Calculated properties

Task: estimate the HISS result for an O vacancy with added N near the interface of amorphous HfO2 on amorphous InGa3Zn2O8 (1.4 Å into the amorphous InGa3Zn2O8 from interface 1) (remark: one site in one model; shallow levels aren't counted; the passivant doesn't stay bonded at the defect; the defect moves or rebonds away from this site; a nearby site is lower; a lower state of another sort isn't counted; includes a wider rearrangement of the stack; a more oxidized form may be more stable; its depth differs with its charge).
Answer: stable charge state at the VBM of amorphous InGa3Zn2O8 5 e and defect charge state with the Fermi level at the conduction band edge of amorphous InGa3Zn2O8 -1 e

Q: What does r2SCAN meta-GGA give for O vacancy with added N near the amorphous Al2O3/amorphous InGa3Zn2O8 interface (4.9 Å into the a-InGa3Zn2O8 from interface 1) (remark: one site in one model; shallow levels aren't counted; the defect moves or rebonds away from this site; a nearby site is lower; a lower state of another sort isn't counted; includes a wider rearrangement of the stack; a more oxidized form may be more stable; its depth differs with its charge)?
A: The stable charge state at the VBM of amorphous InGa3Zn2O8 is 5 e.